First-principles data

| compound | symmetry | functional | result |
|---|---|---|---|
| tetragonal CuAu3 | I4/mmm | DFT-r2SCAN | minimum Au–Au interatomic distance 2.82 Å; shortest Cu–Au bond length 2.82 Å |
| hexagonal Ti4InSnN2 | P-6m2 | DFT-r2SCAN | shortest Ti–N bond length 2.09 Å; shortest Ti–Sn bond length 2.92 Å; shortest Ti–In bond length 2.98 Å |
| rhombohedral La2IrCl | R-3m | r2SCAN+rVV10 | shortest La–Ir bond length 2.85 Å; shortest La–Cl bond length 3.25 Å |
| monoclinic Ag3RuF7 | Cm | DFT-r2SCAN | shortest Ru–F bond length 1.95 Å; shortest Ag–F bond length 2.37 Å |
| tetragonal Zr5Mn4Cu | P4/mmm | DFT-r2SCAN | shortest Zr–Cu bond length 2.83 Å; shortest Zr–Mn bond length 2.90 Å |
| monoclinic Ba6AuGa2N | P21/c | DFT-r2SCAN | shortest Ba–N bond length 2.74 Å; shortest Ba–Au bond length 3.24 Å; shortest Ba–Ga bond length 3.42 Å |
| tetragonal Ca4Cu3Am2O8Cl4 | I4/mmm | r2SCAN+U+rVV10 | shortest Cu–O bond length 1.94 Å; shortest Am–O bond length 2.31 Å; shortest Ca–O bond length 2.47 Å; shortest Cu–Cl bond length 2.71 Å |
| monoclinic Ti2Rh2BiSb | Pm | DFT-r2SCAN | shortest Ti–Rh bond length 2.58 Å; shortest Rh–Sb bond length 2.63 Å; shortest Rh–Bi bond length 2.68 Å |
| triclinic C22H30N4O2 | P-1 | r2SCAN+rVV10 | shortest H–O bond length 1.01 Å; shortest C–H bond length 1.08 Å; shortest C–N bond length 1.31 Å; shortest C–O bond length 1.35 Å; minimum C–C interatomic distance 1.37 Å |
| triclinic PbInF4 | P-1 | DFT-r2SCAN | shortest In–F bond length 2.07 Å; shortest Pb–F bond length 2.34 Å |
| skutterudite EuOs4Sb12 | - | r2SCAN+rVV10 | shortest Os–Sb bond length 2.63 Å; shortest Eu–Sb bond length 3.50 Å |
| monoclinic Rb3PrPm2Te6 | C2/m | r2SCAN+rVV10 | shortest Pm–Te bond length 3.17 Å; shortest Pr–Te bond length 3.21 Å; shortest Rb–Te bond length 3.61 Å |
| trigonal TlRuSbO6 | P312 | DFT-r2SCAN | shortest Ru–O bond length 1.98 Å; shortest Sb–O bond length 2.00 Å; shortest Tl–O bond length 2.32 Å |
| monoclinic ZnPuF5 | C2/c | DFT-r2SCAN | shortest Zn–F bond length 1.96 Å; shortest Pu–F bond length 2.24 Å |
| Ca2MgAl2Si3O12 | P1 | DFT-r2SCAN | shortest Si–O bond length 1.58 Å; shortest Al–O bond length 1.73 Å; shortest Mg–O bond length 2.02 Å; shortest Ca–O bond length 2.30 Å |
| rhombohedral Cr2Se3 (dichromium triselenide) | R-3c | DFT-r2SCAN | shortest Cr–Se bond length 2.52 Å |
| tetragonal Cs4OI2 | I4/mmm | r2SCAN+rVV10 | shortest Cs–O bond length 2.79 Å; shortest Cs–I bond length 3.96 Å |
| orthorhombic Cu8ZnIn2 | Immm | DFT-r2SCAN | shortest Cu–Zn bond length 2.49 Å; minimum Cu–Cu interatomic distance 2.50 Å; shortest Cu–In bond length 2.67 Å |
| La2MgAg4Al3 | P-4m2 | DFT-r2SCAN | shortest Ag–Al bond length 2.54 Å; shortest Mg–Ag bond length 2.68 Å; shortest La–Ag bond length 3.41 Å |
| rhombohedral Sc4Ru2PdZn | R-3m | DFT-r2SCAN | shortest Sc–Ru bond length 2.79 Å; shortest Sc–Pd bond length 2.80 Å; shortest Sc–Zn bond length 2.81 Å |
| monoclinic Sr2LaNpO6 | P21/c | r2SCAN+U | shortest Np–O bond length 2.12 Å; shortest La–O bond length 2.40 Å; shortest Sr–O bond length 2.48 Å |
| Rh5ZnAl4 | P4/mmm | DFT-r2SCAN | shortest Rh–Al bond length 2.53 Å; shortest Rh–Zn bond length 2.61 Å |
| monoclinic Sr2ScPaS6 | P21/c | r2SCAN+rVV10 | shortest Sc–S bond length 2.56 Å; shortest Pa–S bond length 2.62 Å; shortest Sr–S bond length 2.97 Å |
| orthorhombic CoAgZn6 | Pmm2 | DFT-r2SCAN | minimum Zn–Zn interatomic distance 2.52 Å; shortest Co–Zn bond length 2.57 Å; shortest Ag–Zn bond length 2.69 Å |
| tetragonal Na2MnGeS4 | I-4 | DFT-r2SCAN | shortest Ge–S bond length 2.22 Å; shortest Mn–S bond length 2.40 Å; shortest Na–S bond length 2.72 Å |
| tetragonal GaCrTiO6 | P42nm | r2SCAN+U | shortest Cr–O bond length 1.83 Å; shortest Ti–O bond length 1.90 Å; shortest Ga–O bond length 1.94 Å |
| C18H13BF2N2O3 | P-1 | r2SCAN+rVV10 | shortest C–H bond length 1.08 Å; shortest C–O bond length 1.22 Å; shortest C–N bond length 1.36 Å; minimum C–C interatomic distance 1.38 Å; shortest B–F bond length 1.39 Å |
| cubic Ba2ScVO6 | Fm-3m | DFT-r2SCAN | shortest V–O bond length 1.90 Å; shortest Sc–O bond length 2.12 Å; shortest Ba–O bond length 2.85 Å |
| monoclinic RbTlHg2Br6 | C2/c | r2SCAN+rVV10 | shortest Hg–Br bond length 2.53 Å; shortest Rb–Br bond length 3.28 Å; shortest Tl–Br bond length 3.28 Å |
| orthorhombic Nb4RhC2 | Cmcm | DFT-r2SCAN | shortest Nb–C bond length 2.18 Å; shortest Nb–Rh bond length 2.57 Å |
| orthorhombic Cs4Pu3O10 | Amm2 | DFT-r2SCAN | shortest Pu–O bond length 1.86 Å; shortest Cs–O bond length 3.07 Å |
| monoclinic La2Ir2Cu | C2/c | DFT-r2SCAN | shortest Ir–Cu bond length 2.59 Å; shortest La–Ir bond length 2.92 Å |